Within vdW-DF3-opt2, MoSi2-type Au₂Al (I4/mmm, no. 139) (remark: without LO-TO splitting) is found to have a highest phonon wavenumber at q = 0 (without LO–TO splitting) of 188 cm-1.